Calculated properties

## O adsorbed on monolayer Ti on Mo(110) under -1.8% strain
r2SCAN results
adsorption energy of oxygen at a coverage of 1/4 ML: -6.05 eV
energy of adsorption of additional oxygen from 1/4 up to 1/2 monolayer coverage: -5.56 eV
ΔE_ads(O, 1/2 → 1 ML): -4.52 eV
work function shift at 1/4 ML coverage: -0.27 eV
wavenumber of the perpendicular mode of adsorbed O at 1/4 ML: 514 cm-1

## Ge hopping along O-Si⁴⁺-O at a Si(001)/SiO2 interface, model A (around 18: Si-O-Si 144° and 154°)
PET-MAD (a learned potential) results
formation energy (reference: atom in c-Si): 3.19 eV
E_final − E_initial for the jump: 1.01 eV

## O on Tc–Re–Tc(0001) under +3% strain
the mean of r2SCAN and BEEF-vdW results
adsorption energy of oxygen at a coverage of 1/4 ML: -3.80 eV
energy of adsorption of additional oxygen from 1/4 up to 1/2 monolayer coverage: -3.53 eV
ΔE_ads(O, 1/2 → 1 ML): -2.93 eV
work function shift at 1/4 ML coverage: 0.26 eV
wavenumber of the perpendicular mode of adsorbed O at 1/4 ML: 484 cm-1
energy of surface–subsurface layer interchange in the presence of chemisorbed O: 0.21 eV per atom

## B hop via Si3+–O–Ge with Ge replacing Si4+ in model B of the SiO2/Si(001) interface (crossing 5, ∠Si–O–Si = 137°)
PET-MAD (a learned potential) results
E_final − E_initial for the jump: -0.918 eV
activation barrier Ea for the diffusion jump: 0.568 eV